Simulation summary

* the aqueous oxidation of the Si-Si bond of SiH2-Si on an edge of a ten-atom cage cut from silicon and capped with H, as on a (100) face (a cluster model of silicon) by H2O2 with NH3, 3 further explicit waters, etchant at 1 mol/L, its parts already together, multistep oxidation: ωB97M-V/SMD//B3LYP-D4 (remark: this method missed its lab check) complexation free energy at 25 °C (reactant complex minus separated reactants) 25.3 kJ/mol, activation free energy from the separated reactants to the first transition state (Si–O bond formation) at 25 °C 58.6 kJ/mol, Gibbs free energy of the intermediate (adduct) relative to the separated reactants at 25 °C 45.9 kJ/mol, Gibbs energy at 25 °C of the second activated complex (formation of Si–O, scission of Si–Si and O–O, transfer of hydrogen) taking the separated reactants as zero 82.9 kJ/mol, G_rel of the product complex (25 °C, reference: infinitely separated reactants) -430.3 kJ/mol
* amorphous In-Ga-Zn-O (In:Ga:Zn = 5:1:6), O atom (neighbours Ga at 1.84 Å (which has 4 O), Zn at 2.01 Å (4 O), In at 2.11 Å (5 O); 3.6 Å from the defect) at an O vacancy holding one H (charge -1; as H on metal; the missing O was bonded to 4 Zn; nearest metals Zn at 1.8 Å, Zn at 1.9 Å, Zn at 2.1 Å, Zn at 2.1 Å and Ga at 3.5 Å): HSE06 ΔSCF on r2SCAN geometries (remark: not checked against measurements; a learned potential made the glass; it may ionize in a larger cell; metals trap two of the electrons, and in HSE06 such forms are almost never as stable as charge +1; without the cell's charged background, about 0.2 eV higher per unit of positive charge) O 1s XPS binding energy shift vs. the mean over O atoms in the defect-free film 0.25 eV
* cleavage of the Si–O bond by HF in water for the Si(OH)₂F-OSiH₃ cluster model of SiO₂, 4 extra explicit H2O, [etchant] = 1 M, associative pathway: PBE0-D3(BJ)/SMD//B3LYP-D4 (remark: this method missed its lab check; the change with temperature is unreliable) log10 of the reaction rate per bond in 1/s from the Eyring equation at 80 °C with 1 M etchant 5.1
* Ru(0001), with a quarter layer of O in hcp hollows (2×2), surface Ru atom (bonded to H and 9 Ru; 1.2 Å below the adsorbate-free surface's top heavy atom; one of 2 alike) beside intact adsorbed ZnEt2, coverage 0.57 per nm²: r2SCAN on r2SCAN+rVV10 geometries (remark: at best metastable, as a reacted form is lower) atoms-in-molecules (AIM) charge on Ru in the ground state 0.03 e, final-state partial charge on Ru from Bader analysis, including the charge of the core hole -0.25 e
* cubic indium(III) oxide, Mo on the In site complexed with a missing In atom, first In site 6-coordinate by O, mean 2.19 Å, second In site 6-coordinate by O, mean 2.19 Å, spin-only moments 1 μB (charge +3) and 0 μB (charge +2): HISS (remark: one charge is never the lowest (negative U); a lower electronic state was found; such barriers missed their lab check, and real ones can be far lower) classical e⁻ capture barrier (CCD curve crossing, q_initial = +3) 0.00 eV, Eb (Marcus), electron capture, q = +3 0.00 eV
* hydroxylated (001) face of monoclinic-phase HfO₂ bearing 7.6 bridging OH groups per square nanometer, surface O atom (bonded to H and 2 Hf; accepting an H bond from O, donating an H bond to O; 0.2 Å below the adsorbate-free surface's top heavy atom) beside reacted HCOOH (split into CHO2 (on Hf) and H (on O)), adsorption density 0.95 nm⁻²: r2SCAN ΔSCF on r2SCAN+rVV10 geometries (remark: its lab check passed, but had no case like this; other products may be lower) EB(O 1s) (adsorbate-free surface E_vac = 0, calibrated to one experimental line) 536.51 eV, O 1s BE shift from the substrate signal 1.20 eV, O 1s XPS shift due to initial-state effects, measured from the substrate's own peak 0.40 eV, final-state component of the O 1s CLS (referenced to the substrate line) 0.80 eV
* orthorhombic-phase Hf₀.₅Zr₀.₅O₂ layer contacted on both sides by W(001), with oxygen added at 6.0 atoms nm⁻², W atom (bonded to 1 C at 1.92 Å, 2 O at 2.00 to 2.15 Å and 5 W at 2.71 to 3.40 Å; bonded to the added C; 0.3 Å outside the electrode's outer plane that the polarization points towards) at C on O's site (in the electrode's outer plane that the polarization points towards) in a stack: LAK ΔSCF on r2SCAN geometries (remark: atoms' shifts narrowly missed their lab check; one small model of the interface; the stack has a lower, rebuilt form; atoms move off their sites) W 4f7/2 core-electron binding energy (CEBE) from the Fermi level, with one-line calibration to experiment 31.65 eV, W 4f binding energy shift with respect to the average peak position within the electrode without the defect 0.62 eV
* beta-Ga2O3 in C2/m, Ta on Ga's site, on the Ga site with 6 O neighbours at a mean 2.00 Å, net spin 0 μB at charge +2 and 1 μB at charge +1: DD-r2SCAN (remark: such values missed their lab check) Franck–Condon energy EFC in final charge state +2, from the ground-state geometry of initial charge state +1 1.15 eV, electron–phonon coupling strength (Huang–Rhys factor) in charge state +2, from the geometry of charge state +1 22, effective phonon energy ħΩ in charge state +2, along the +2/+1 configuration coordinate 47 meV, Franck–Condon energy EFC in final charge state +1, from the ground-state geometry of initial charge state +2 1.12 eV, electron–phonon coupling strength (Huang–Rhys factor) in charge state +1, from the geometry of charge state +2 21, effective phonon energy ħΩ in charge state +1, along the +2/+1 configuration coordinate 46 meV